crystal	symmetry	theory	E_f [eV atom⁻¹]
Na₃Li₂Fe₃Zr₂Ti₂O₁₅	#150	HSE06 hybrid DFT	-2.5
HoNiPb₅	#10	r2SCAN meta-GGA	-0.2
Ba₃Sb₂P₄	#14	r2SCAN meta-GGA	-0.9
MnFeN	#157	DFT-LDA	-0.4
Zr2TiN4	C2/m	r2SCAN meta-GGA	-1.7
Ra3Fe4O9	Im-3	r2SCAN+U	-2.1
Cu₂NiWS₆	#4	r2SCAN+rVV10	-0.4
CaSn2Se4F2	R-3m	r2SCAN meta-GGA	-1.7
W₂Mo₂Mn	#67	r2SCAN meta-GGA	0.0
GaNbSbO₅	#2	r2SCAN+rVV10	-2.2
LiAg₂VO₄	#14	r2SCAN meta-GGA	-1.7
Li₃Fe₂O₅	#2	r2SCAN+U	-1.9
ZnBe₂Se₃	#9	r2SCAN+rVV10	-0.9
Pt2SnVSe6	P1	r2SCAN+rVV10	-0.5
CuCo₂Se₃	#12	r2SCAN+rVV10	-0.2
Ga₃O₄	#186	r2SCAN meta-GGA	-1.9